Computed values

otherwise H-covered diamond(001)-2×1, reaction PH2* → PH* + H* (decomposition of an adsorbed fragment; the group's H moves to a surface C atom that is bonded to its site) at the two atoms of one dimer (C-PH2 and bare C), 1.01 nm² cell by rev-vdW-DF2//r2SCAN+rVV10 (remark: not checked against measurements) → reaction energy -1.06 eV
CH$_3$OH* decomposition to CH$_3$O* and H* on the (111) face of iridium carrying 1.9 acetylacetonate groups per square nanometer, 1.61 nm² cell, acac: acetylacetonate by rev-vdW-DF2 (remark: not checked against measurements) → reaction energy (each species adsorbed separately) 0.12 eV
the reaction POF3* → PF2O* + F* on Rh(100) by optB88-vdW//rev-vdW-DF2 (remark: not checked against measurements) → reaction energy (each species adsorbed separately) -0.76 eV
the reaction SiH2I2* → SiHI2* + H* on Si-terminated tetragonal WSi2(112) precovered with 6.4 CH per nm², 1.24 nm² cell by rev-vdW-DF2 (remark: not checked against measurements; the surface itself rearranges; the layer rearranges into a higher form than its reference, and a lower one may exist) → reaction energy (each species adsorbed separately) -0.93 eV
dried amorphous SiO2, with strained, exposed Si and 1.4 free OH per nm², reaction O-H* + Si2Cl6 → O-Si(SiCl3)Cl2* + HCl (first ligand exchange; SiCl3 = trichlorosilyl), simulation cell of area 1.45 nm² by RPBE//r2SCAN+rVV10 (remark: not checked against measurements; one patch of a glass that a learned potential made) → reaction energy (from the separated reactants to the separated products) 0.22 eV, reaction energy (from the separated reactants to the adsorbed products, before desorption) 0.95 eV
the reaction Al(C2H5)3I* + Cu* → Al(C2H5)2I* + Cu(C2H5)* on Al/Cu-terminated θ-CuAl2(101) by r2SCAN+rVV10//rev-vdW-DF2 (remark: this method puts whole depositions too far uphill; a bond is so stretched that an adsorbate may be little more than its pieces) → reaction energy (each species adsorbed separately) -0.82 eV
CO* decomposition to C* and O* over bromine-covered Mo(110) (6.2 Br adatoms per nm²), A = 1.12 nm² by rev-vdW-DF2 (remark: not checked against measurements) → reaction energy (each species adsorbed separately) -1.49 eV
clean GaAs(001)-β2(2×4), reaction CBr4(g) → CBr3* + Br* (dissociative adsorption) at the two atoms of one dimer (bare As and bare As), the dimer is a top one, 2.55 nm² cell by HSE06-D3(BJ)//r2SCAN+rVV10 (remark: not checked against measurements) → reaction energy (from the separated reactants to the product) -1.47 eV
reaction Ti(CH$_3$)Cl$_3$* + AlI$_2$* → Ti(CH$_3$)Cl$_2$* + AlClI$_2$* on the Al-terminated Al$_3$Ti(110) surface by optB88-vdW//rev-vdW-DF2 (remark: this method puts whole depositions too far uphill) → reaction energy (each species adsorbed separately) 0.28 eV
SiHI$_3$* → SiHI$_2$* + I* on the Si-terminated Mo$_5$Si$_3$(110) surface by optB88-vdW//rev-vdW-DF2 (remark: not checked against measurements) → reaction energy (each species adsorbed separately) -2.29 eV
the reaction SiClF3* → SiF3* + Cl* on Si-terminated ZrSi2(021) (axes c < a < b) by optB88-vdW//rev-vdW-DF2 (remark: not checked against measurements) → reaction energy (each species adsorbed separately) -1.44 eV
bare monoclinic WO3(001), etch step *W + *OH + HCl(g) → *W-Cl + H2O(g) (HCl turning OH into H2O; once the site has reacted with 1 HCl), 1.08 nm² cell by rev-vdW-DF2//r2SCAN+rVV10 (remark: not checked against measurements; other bonds change too) → reaction energy (from the separated reactants to the separated products, at the best site found) 0.28 eV
amorphous carbon hydrogenated to 36 at.% H (model composition C$_{96}$H$_{54}$), reaction C-C + HBr → C-Br + H-C of one molecule with one C-C bond, at one 1.58 Å bond picked for a low transition state, with the attacked C bonded to 1 H and 2 C, and the leaving C to 4 C at angles of 91°, 113° and 133° to the bond by PBE0-D3(BJ) on r2SCAN+rVV10 geometries (remark: the same calculation in r2SCAN+rVV10 missed its lab check on reaction energies; the glass is a bond-switching model; the search may have missed a lower form) → reaction energy (from the free gas and the empty glass, negative if favourable) -1.05 eV
(100) LiF, ligand transfer F* + Al(NMe2)3 → NMe2* + AlF(NMe2)2, which hands NMe2 to a top Li atom (originally bonded to 5 F), cell area 1.18 nm² by RPBE//r2SCAN+rVV10 (remark: not checked against measurements; a surface atom is also pulled from its site) → reaction energy (from the separated reactants to the adsorbed products, before desorption) 1.74 eV
GeSe$_2$ in the amorphous state, reaction Se-Se + HCl → Se-Cl + H-Se of one molecule with one Se-Se bond, minimum from a search over such bonds by PBE0-D3(BJ) on r2SCAN+rVV10 geometries (remark: the same calculation in r2SCAN+rVV10 missed its lab check on reaction energies; a learned potential made the glass; the attacked bond doesn't fully break) → reaction energy (from the free gas and the empty glass, negative if favourable) 0.17 eV
Hf$_2$Si$_2$O$_5$N$_2$ in the amorphous state, reaction Si-O + H2 → Si-H + H-O of one molecule with one Si-O bond, at one representative 1.66 Å bond, attacked Si coordinated to 2 O and 2 N, leaving O coordinated to 1 Si and 2 Hf at 92° and 97° to that bond by r2SCAN on r2SCAN+rVV10 geometries (remark: the same calculation in r2SCAN+rVV10 missed its lab check on reaction energies; a learned potential made the glass; other bonds change too; the search is unsure in glasses with a metal) → reaction energy (from the free gas and the empty glass, negative if favourable) 1.98 eV
AlH(CH$_3$)$_2$* → Al(CH$_3$)$_2$* + H* on Cl-precovered Al/Ni-terminated NiAl(110) (7.5 Cl/nm²), A = 0.94 nm² by RPBE//rev-vdW-DF2 (remark: this method puts whole depositions too far uphill; the layer rearranges into a higher form than its reference, and a lower one may exist) → reaction energy (each species adsorbed separately) -0.18 eV
the reaction CH2CH2I* → C2H4* + I* on Pt(111) by optB88-vdW//rev-vdW-DF2 (remark: not checked against measurements) → reaction energy (each species adsorbed separately) -1.41 eV
As$_2$Se$_3$ in the amorphous state, reaction As-As + HCl → As-Cl + H-As of one molecule with one As-As bond, bond length 2.48 Å at one typical site, As under attack bonded to 2 Se and 1 As, leaving As to 2 Se and 1 As, inclined 97° and 102° to the bond by r2SCAN on r2SCAN+rVV10 geometries (remark: the same calculation in r2SCAN+rVV10 missed its lab check on reaction energies; a learned potential made the glass; the attacked bond doesn't fully break) → reaction energy (from the free gas and the empty glass, negative if favourable) 0.65 eV
surface reaction CH$_2$_ads → CH_ads + H_ads on Ti$_5$Si$_3$(0001), Si/Ti termination by RPBE//rev-vdW-DF2 (remark: not checked against measurements; the program warned about an electronic state) → reaction energy (each species adsorbed separately) -1.00 eV
breakdown of Hf(NH$_3$)I$_3$ already adsorbed on Hf/N-terminated HfN(100) into HfI$_3$* and NH$_3$* by r2SCAN+rVV10//rev-vdW-DF2 (remark: this method puts whole depositions too far uphill) → reaction energy (each species adsorbed separately) -0.05 eV
N$_2$O* decomposition to NO* and N* on the (0001) face of ruthenium carrying 2.5 acetylacetonate groups per square nanometer, 1.59 nm² cell, acac: acetylacetonate by optB88-vdW//rev-vdW-DF2 (remark: not checked against measurements) → reaction energy (each species adsorbed separately) -1.83 eV
Si(100)-(2×1), with one Cl on each dimer atom, etch step (*Si)SiCl3 + Br(g) → *Si• + SiBrCl3(g) (Br• breaking the last Si-Si back bond; once the site has reacted with 2 Cl2), 1.18 nm² cell by rev-vdW-DF2//r2SCAN+rVV10 (remark: not checked against measurements; includes the strain of a crowded layer; its electronic state is in doubt; without the halogen atom's spin-orbit coupling) → reaction energy (from the separated reactants to the adsorbed products, before desorption) -3.94 eV
the reaction SiH4* → SiH3* + H* on Si-terminated IrSi(011) (axes b < a < c) precovered with 4.4 PF3 per nm², 1.57 nm² cell by optB88-vdW//rev-vdW-DF2 (remark: not checked against measurements; an adsorbed state may be short-lived) → reaction energy (each species adsorbed separately) -0.37 eV